Simulation summary

[HSE06] H interstitial near the Al2SiO5/GaN(0001) interface, a-Al2SiO5 on N-face GaN(000-1), interface 2, 2.3 Å into the a-Al2SiO5, 2 O neighbours for q = +1, 1 Al for q = -1 (remark: one site in one model): net spin moment (charge state -1) = 0.00 μB, length of the H atom's shortest bond, to Al (charge state -1) = 1.624 Å, intrinsic atomic orbital (IAO) charge of the H atom (charge state -1) = -0.27 e
[LAK on r2SCAN geometries] amorphous oxide of Ga and Zn in the atomic ratio 5:1, O atom (bonded to 2 Ga and 1 Zn at 1.84 to 2.01 Å), quenched, defect-free, sample ID 5 (remark: such values missed their lab check; a learned potential made the glass): quadrupole coupling C_Q of ¹⁷O = 5.27 MHz
[r2SCAN] substitutional S on a Si site at the C54 TiSi2(001)/N-terminated wurtzite AlN(000-1) coincidence interface, Si-site substitutional, d = 1.3 Å from the interface plane, solute density 1 per 0.79 nm², commensurate at 4:9 surface cells, rotated through 0.1°, AlN lattice strained by 2.5% and 1.9%, axes labelled so a < b < c (remark: not checked against measurements; an idealized interface, with no sites tried inside the AlN): segregation energy from a substitutional site in bulk TiSi2 (negative if bound) = -0.32 eV
[RPBE on r2SCAN geometries] TaC (space group Fm-3m), Be on Ta's site (remark: not checked against measurements): solution energy (against bulk Be and bulk Ta) = 2.65 eV
[r2SCAN] an extra Co atom in amorphous TeO2, charge -1, mean over cells' lowest sites (remark: this method missed its lab check; a learned potential made the glass; charge or spin leaves the guest in some cells): distance from Co to its nearest atom = 1.90 Å
[PBEsol ΔSCF on r2SCAN+rVV10 geometries] bare, unpassivated (100) TiN, N atom (in C4H10N; bonded to 2 C, and to Ti of the surface) of the adsorbed product of the step SiH2(NEt2)2 → SiH2(NEt2)* + NEt2*, at a coverage of 0.86/nm² (remark: its lab check passed, but had no case like this; the program warned about the relaxation's electronic state; the product may have lower forms; the hole is probably overscreened in this small cell): core-level N 1s binding energy (from the Fermi level, calibrated to one measured line) = 397.91 eV, core-level N 1s binding-energy shift (relative to the substrate's own line) = 0.48 eV
[transition-state theory on ωB97M-V//r2SCAN+rVV10] α-cristobalite SiO2(101) surface with a single-silanol density of 4.9 nm⁻², reaction O-Ni(acac)* + N2H4 → O-Ni(NHNH2)* + Hacac (co-reactant's ligand exchange; following O-H* + Ni(acac)2 → O-Ni(acac)* + Hacac; the grafted Ni is bonded to one O and one OH of the surface), lateral cell area of 1.63 nm² (remark: r2SCAN+rVV10 missed its lab check on barriers; a spin crossing wasn't calculated; the products lie above the transition state): log10 of the rate constant of crossing the barrier in s⁻¹ (from the adsorbed state, 300 °C) = 2.8, log10 of the rate constant of crossing the barrier in s⁻¹ (from the adsorbed state, 400 °C) = 4.4
[HSE06 on r2SCAN geometries] N-site-doped AlN (P63mc, [Te]/([Te]+[N]) = 2.78%, N_Te = 1.3×10²¹ cm⁻³), dopants neutral and periodically arranged, cell fixed at undoped r2SCAN, Wyckoff site symmetry m, no SOC (remark: not checked against measurements; one dopant per cell can't show mixed charge states): number of free carriers per dopant in the host's bands = 0.00
[HSE06] an O vacancy with 2 Al in place of 2 Hf beside it near the interface of amorphous HfO2 on amorphous InGaZnO4, 5.7 Å into the amorphous HfO2 from interface 1 (remark: one site in one model): net spin moment (charge state +4) = 0.00 μB
[HSE06 ΔSCF on r2SCAN+rVV10 geometries] (-111)-oriented monoclinic HfO2 with a hydroxylated surface holding 2.3 terminal OH, 2.3 bridged OH and 2.3 H2O per square nanometre, C atom (bonded to 3 H and C) of intact adsorbed EtOH, at a coverage of 0.76/nm² (remark: its lab check passed, but had no case like this): core-level C 1s binding energy (from the vacuum level of the adsorbate-free surface, calibrated to one measured line) = 290.68 eV
[DD-PBE0 on r2SCAN geometries] interstitial Co in a-SiCN:H with 21 at.% H, ensemble mean over amorphous models, lowest-energy site in each (remark: not checked against measurements; the glass is a bond-switching model; the guest binds to a flaw of the glass in some cells): transition level above valence band (+3/+2) = 0.13 eV, transition level above valence band (+2/+1) = 1.01 eV, transition level above valence band (+1/0) = 2.25 eV, transition level above valence band (0/-1) = 2.64 eV
[r2SCAN with semicore states] amorphous indium gallium zinc oxide with an atomic ratio of In:Ga:Zn = 3:2:1, O atom (bonded to 2 In and 1 Ga at 1.88 to 2.10 Å), quenched, defect-free, sample ID 8 (remark: such values missed their lab check; a learned potential made the glass): quadrupole coupling C_Q of ¹⁷O = 3.77 MHz
[DD-PBE0 on HSE06 geometries] sapphire (alumina), Ga_Al–Y_Al, charge +1, spin 1/2, about C1 symmetry, nucleus: Al with 6 O at 1.84 to 1.98 Å, 1.87 Å from the atom with the most spin: quadrupole coupling eQVzz/h of ²⁷Al = -2.28 MHz, net spin on the atom (in its Voronoi cell) = -0.008 electrons
[LAK with a full core hole on r2SCAN geometries] amorphous In-Ga oxide (In:Ga = 2:1), O atom (of a hydroxyl; neighbours Ga at 1.86 Å (which has 5 O), In at 2.16 Å (5 O); H at 1.026 Å; 1.03 Å from the defect) at interstitial H (charge +1; as a hydroxyl; nearest metals In at 2.3 Å, Ga at 2.4 Å, Ga at 2.7 Å, In at 3.0 Å and In at 3.2 Å) (remark: such values missed their lab check; a learned potential made the glass): shift of the onset of the O K-edge absorption (relative to the same atom without the defect) = 1.92 eV, shift of the centroid of the O K-edge absorption (relative to the same atom without the defect) = 1.19 eV
[r2SCAN] amorphous oxide of In and Zn in the atomic ratio 1:5, O atom (bonded to 4 Zn; 2.77 Å from the defect) at interstitial H (charge -1; as H on metal; nearest metals Zn at 1.6 Å, Zn at 1.7 Å, Zn at 2.4 Å, Zn at 2.5 Å and In at 3.1 Å) (remark: such values missed their lab check; a learned potential made the glass; usually not the lowest form at this charge): quadrupole coupling C_Q of ¹⁷O = 2.57 MHz, field-gradient asymmetry η = 0.38
[r2SCAN] hafnon (hafnium silicate), P_Si–P_Si, defect charge of 0: Bader charge of O (one atom 1.4 Å from the defect's centre) = -1.45 e, Bader charge of O (one atom 1.6 Å from the defect's centre) = -1.46 e, Bader charge of O (one atom 2.1 Å from the defect's centre) = -1.20 e, Bader charge of O (mean over 2 atoms 2.4 Å from the defect's centre) = -1.48 e, Bader charge of O (mean over 2 atoms 2.7 Å from the defect's centre) = -1.46 e, Bader charge of Hf (one atom 2.8 Å from the defect's centre) = 2.72 e
[r2SCAN] wurtzite aluminum nitride (space group P6_3mc, No. 186), Hf_Al–Si_Al, lowest-energy configuration for each charge state (remark: not checked against measurements): relaxation volume (charge +1, Fermi level at the valence band top) = 5.6 Å³, relaxation volume (charge +1, Fermi level at the conduction band bottom) = 12.3 Å³, slope of the formation energy with tensile biaxial strain in the (001) plane (charge +1, Fermi level at the valence band top) = -91 meV/%, slope of the formation energy with tensile strain under uniaxial stress along [100] (charge +1, Fermi level at the valence band top, minimum over orientations) = -69 meV/%, slope of the formation energy with tensile strain under uniaxial stress along [100] (charge +1, Fermi level at the valence band top, maximum over orientations) = -10 meV/%
[transition-state theory on r2SCAN+rVV10 with PBEsol's prefactor] one Pt adatom at the A step of Rh(111), the step with a square microfacet (remark: this method missed its lab check on barriers; the slab's magnetism may be an artefact): rate per path of hopping on the terrace (25 °C) = 6.2e+08 s⁻¹, rate per path of hopping on the terrace (100 °C) = 2.9e+09 s⁻¹, rate per path of hopping on the terrace (250 °C) = 1.8e+10 s⁻¹, rate per path of hopping on the terrace (400 °C) = 4.7e+10 s⁻¹
[ωB97M-V/SMD//B3LYP-D4] cleavage of the Si–C bond in Si(OH)3-CH3, a molecular model of low-k organosilicate glass, by the F⁻ ion in water, 2 additional explicit water molecules, 1 M etchant, associative mechanism (remark: this method missed its lab check): Gibbs energy barrier at 25 °C (largest rise from the reactants or any minimum reached first) = 144.7 kJ/mol, log10 of the Eyring rate per bond in s⁻¹ (25 °C, 1 mol/L of etchant) = -12.6, log10 of the second-order Eyring rate constant per bond in L mol⁻¹ s⁻¹ (25 °C, dilute limit) = -12.6
[HSE06 on r2SCAN geometries] Te-doped InSb (F-43m, 9.0×10²⁰ cm⁻³, 6.25% of Sb sites substituted), ordered neutral dopants, r2SCAN+rVV10 lattice parameters of the pristine host, spin-orbit coupling neglected (remark: not checked against measurements; the sampled k-points may miss some valleys): Fermi level above the conduction band edge (undoped host with as many electrons in jellium) = 1.131 eV
[DD-PBE0 on HSE06 geometries] cubic yttrium oxide (space group Ia-3, No. 206), Ge_Y–Si_Y, charge +1, spin 1/2, on the Y site with 6 O at a mean 2.28 Å and the Y site with 6 O at a mean 2.28 Å, about C1 symmetry, nucleus: O with 1 Ge at 1.89 Å and 3 Y at 2.37 to 2.47 Å, 1.89 Å from the atom with the most spin (remark: this charge is never the stable one): isotropic ¹⁷O hyperfine coupling a = -64.6 MHz, axial ¹⁷O hyperfine coupling b (A∥ = a + 2b) = -17.1 MHz, quadrupole coupling eQVzz/h of ¹⁷O = -5.04 MHz, net spin on the atom (in its Voronoi cell) = 0.107 electrons
[RPBE on rescaled r2SCAN geometries] molybdenum (space group Im-3m, No. 229), Mg_Mo + O_i defect complex, periodic simulation cell of 108 sites (remark: not checked against measurements; the interaction reaches far, so further shells and periodic images may matter; only an order of magnitude, with no vibrational entropy): log10 of the equilibrium pairing constant (the pairs' concentration over the product of the lone atoms', all per host atom, in dilute solution at 100 °C) = 15.5, log10 of the equilibrium pairing constant (the pairs' concentration over the product of the lone atoms', all per host atom, in dilute solution at 400 °C) = 8.7
[r2SCAN+rVV10] bare cubic TaN(100), distorted, C atom (bonded to 2 H and 2 C; 3.0 Å above the adsorbate-free surface's top heavy atom) of intact adsorbed BuSH, coverage 0.65 per nm² (remark: the thin slab distorts; the surface is metastable, as it has a lower form): bond length C-H = 1.10 Å, bond length C-C = 1.52 Å
[LAK on r2SCAN geometries] amorphous indium gallium zinc oxide with an atomic ratio of In:Ga:Zn = 2:3:1, O atom (bonded to 3 In; 2.57 Å from the defect) at an O vacancy (charge +2; the missing O was bonded to 1 In and 2 Ga; nearest metals Ga at 1.9 Å, In at 2.0 Å, Ga at 2.2 Å, In at 2.9 Å and Ga at 3.6 Å) (remark: such values missed their lab check; a learned potential made the glass; includes a lasting rearrangement of the glass): quadrupole coupling C_Q of ¹⁷O = 6.20 MHz